{"formula": "TaW", "sg": "P2_1/m", "xc": "TM", "mean density of states in a window of roughly ±0.2 eV centred on E_F [states/eV per atom]": 0.800, "Fermi-surface average of v_F [10⁵ m/s]": 5.245}
{"formula": "CaCo2Si2", "sg": "I4/mmm", "xc": "WC", "mean density of states in a window of roughly ±0.2 eV centred on E_F [states/eV per atom]": 0.430}
{"formula": "Y2LuInO", "sg": "P4/mmm", "case": "at 15 GPa", "xc": "r²SCAN+rVV10", "mean density of states in a window of roughly ±0.2 eV centred on E_F [states/eV per atom]": 0.468}
{"formula": "NbZrC", "sg": "P3m1", "xc": "HSE06", "mean density of states in a window of roughly ±0.2 eV centred on E_F [states/eV per atom]": 0.877, "Fermi-surface average of v_F [10⁵ m/s]": 3.088}
{"formula": "MgAuCuGa", "sg": "F-43m", "xc": "SG4", "mean density of states in a window of roughly ±0.2 eV centred on E_F [states/eV per atom]": 0.219, "Fermi-surface average of v_F [10⁵ m/s]": 12.56, "G_Hill [GPa]": 19.28, "E_VRH [GPa]": 54.59, "C11 [GPa]": 111.0, "C12 [GPa]": 105.9}
{"formula": "CaLa2Cu", "sg": "P4mm", "xc": "PBEsol", "mean density of states in a window of roughly ±0.2 eV centred on E_F [states/eV per atom]": 1.069, "Fermi-surface average of v_F [10⁵ m/s]": 2.841, "G_Hill [GPa]": 19.70, "E_VRH [GPa]": 48.52, "C11 [GPa]": 64.97, "C12 [GPa]": 11.32}
{"formula": "LaAgTe", "sg": "P4/nmm", "xc": "HSE06", "mean density of states in a window of roughly ±0.2 eV centred on E_F [states/eV per atom]": 0.207}
{"formula": "CaZn2La", "sg": "Fm-3m", "xc": "HISS", "mean density of states in a window of roughly ±0.2 eV centred on E_F [states/eV per atom]": 0.603}
{"formula": "PdFeOTe", "sg": "P4/nmm", "case": "uniaxially strained by -1% along [110]", "xc": "PBEsol", "mean density of states in a window of roughly ±0.2 eV centred on E_F [states/eV per atom]": 0.794, "spin polarisation near the Fermi level [%]": -38.21, "highest spin moment of any atom [μ_B]": 2.705, "strain energy [meV per atom]": 1.044, "uniaxial tensile stress (negative in compression) [GPa]": -2.284}
{"formula": "LaZn3", "sg": "P6_3/mmc", "xc": "PBEsol", "mean density of states in a window of roughly ±0.2 eV centred on E_F [states/eV per atom]": 0.712}
{"formula": "rock-salt TiC", "sg": "Fm-3m", "case": "+1.5% uniaxial strain along [110], other dimensions held", "xc": "PBEsol", "mean density of states in a window of roughly ±0.2 eV centred on E_F [states/eV per atom]": 0.152, "Fermi-surface average of v_F [10⁵ m/s]": 5.509, "strain energy [meV per atom]": 3.274, "uniaxial tensile stress (negative in compression) [GPa]": 7.237}
{"formula": "ordered GaP0.5Sb0.5", "sg": "P3m1", "case": "uniaxially strained by +0.5% along [1-100]", "xc": "optB88-vdW", "mean density of states in a window of roughly ±0.2 eV centred on E_F [states/eV per atom]": 0.042}
{"formula": "Nb2AuC", "sg": "R-3m", "xc": "r²SCAN+SOC", "mean density of states in a window of roughly ±0.2 eV centred on E_F [states/eV per atom]": 0.510, "Fermi-surface average of v_F [10⁵ m/s]": 4.827}
{"formula": "4H-Ag", "sg": "P6_3/mmc", "case": "uniaxially strained by -1.2% along [11-20]", "xc": "TM", "mean density of states in a window of roughly ±0.2 eV centred on E_F [states/eV per atom]": 0.275, "Fermi-surface average of v_F [10⁵ m/s]": 13.44, "uniaxial tensile stress (negative in compression) [GPa]": -1.376}
{"formula": "ZnBiTe", "sg": "Pmn21", "case": "on the lattice of NiBiTe", "xc": "r2SCAN", "remark": "doubtful", "mean density of states in a window of roughly ±0.2 eV centred on E_F [states/eV per atom]": 0.397}
{"formula": "CoPtSi2", "sg": "Pmn2_1", "xc": "HSE06", "mean density of states in a window of roughly ±0.2 eV centred on E_F [states/eV per atom]": 0.111}
{"formula": "RhCu", "sg": "Amm2", "xc": "r2SCAN", "mean density of states in a window of roughly ±0.2 eV centred on E_F [states/eV per atom]": 1.284, "ħω_p (directional average) [eV]": 3.413, "orientationally averaged ρλ figure of merit [10⁻¹⁶ Ω m²]": 10.64}
{"formula": "TaWS3Se", "sg": "P3m1", "xc": "HISS+SOC", "mean density of states in a window of roughly ±0.2 eV centred on E_F [states/eV per atom]": 0.229}
{"formula": "Pt2AuMg3", "sg": "P4/mmm", "case": "at 3 GPa", "xc": "HSE06", "mean density of states in a window of roughly ±0.2 eV centred on E_F [states/eV per atom]": 0.211}
{"formula": "TiFeNiAl", "sg": "F-43m", "xc": "r2SCAN", "mean density of states in a window of roughly ±0.2 eV centred on E_F [states/eV per atom]": 0.348, "Fermi-surface average of v_F [10⁵ m/s]": 3.823, "spin polarisation near the Fermi level [%]": 92.01, "highest spin moment of any atom [μ_B]": 1.178}
{"formula": "Zr2VMoGa2", "sg": "P-4m2", "xc": "HSE06", "mean density of states in a window of roughly ±0.2 eV centred on E_F [states/eV per atom]": 0.492, "G_Hill [GPa]": 60.65, "E_VRH [GPa]": 161.1, "C11 [GPa]": 194.0, "C12 [GPa]": 180.5, "C13 [GPa]": 88.93}
{"formula": "W4MoC4", "sg": "I4/m", "case": "on the lattice of Ta4MoC4", "xc": "PBEsol", "mean density of states in a window of roughly ±0.2 eV centred on E_F [states/eV per atom]": 0.480}
{"formula": "Cu3AsTe4", "sg": "I-42m", "case": "uniaxially strained by +1% along [100]", "xc": "HISS", "mean density of states in a window of roughly ±0.2 eV centred on E_F [states/eV per atom]": 0.087}
{"formula": "MnGa", "sg": "P2_13", "case": "at 5 GPa", "xc": "PBEsol", "mean density of states in a window of roughly ±0.2 eV centred on E_F [states/eV per atom]": 0.837, "spin polarisation near the Fermi level [%]": -18.30, "highest spin moment of any atom [μ_B]": 1.856}
{"formula": "HfNbCr4", "sg": "F-43m", "xc": "r2SCAN", "mean density of states in a window of roughly ±0.2 eV centred on E_F [states/eV per atom]": 0.556}
{"formula": "K2MnI5Br", "sg": "I4mm", "case": "on the lattice of Rb2MnI5Br", "xc": "PBEsol", "mean density of states in a window of roughly ±0.2 eV centred on E_F [states/eV per atom]": 0.237, "spin polarisation near the Fermi level [%]": 27.82, "highest spin moment of any atom [μ_B]": 3.174}
{"formula": "V5Cu", "sg": "Cmmm", "xc": "SOGGA11", "mean density of states in a window of roughly ±0.2 eV centred on E_F [states/eV per atom]": 1.401}
{"formula": "PdNiGe2Si2", "sg": "R-3m", "case": "at the lattice parameters of CoNiGe2Si2", "xc": "LDA", "mean density of states in a window of roughly ±0.2 eV centred on E_F [states/eV per atom]": 0.322}
{"formula": "Ba2IrO4", "sg": "I4/mmm", "case": "+1% biaxial strain in (110), no Poisson relaxation", "xc": "HSE12+SOC", "mean density of states in a window of roughly ±0.2 eV centred on E_F [states/eV per atom]": 0.167, "strain energy [meV per atom]": 2.604, "average in-plane normal stress (+ tensile, − compressive) [GPa]": 2.651}
{"formula": "γ''-NbNi3", "sg": "I4/mmm", "case": "+1% uniaxial strain along [110]", "xc": "vdW-DF-cx", "mean density of states in a window of roughly ±0.2 eV centred on E_F [states/eV per atom]": 0.427, "Fermi-surface average of v_F [10⁵ m/s]": 3.986, "strain energy [meV per atom]": 1.225, "uniaxial tensile stress (negative in compression) [GPa]": 2.943}
{"formula": "VGeP", "sg": "P4/nmm", "case": "at the lattice parameters of TaGeP", "xc": "LDA", "mean density of states in a window of roughly ±0.2 eV centred on E_F [states/eV per atom]": 0.396}
{"formula": "Nb4N5", "sg": "I4/m", "case": "(001) plane strained biaxially by +0.8%", "xc": "LDA", "mean density of states in a window of roughly ±0.2 eV centred on E_F [states/eV per atom]": 0.234}